Compound & Symmetry & System & Theory & Result \\
\hline
hexagonal Cd$_{3}$SeTe$_{2}$ & P6$_{3}$mc & S substituting for Te (site 2 of 2), 1-in-12 replacement & HSE06 & theoretical largest eigenvalue gap in the neighborhood of the Fermi level 1.138 eV; theoretical energy gap between occupied and unoccupied states 1.138 eV \\
tetragonal Sn$_{2}$ZnBeAs$_{4}$ & I$\bar{4}$ & - & vdW-DF3-opt2 & orientationally averaged effective hole mass (harmonic average) 0.068 m₀ \\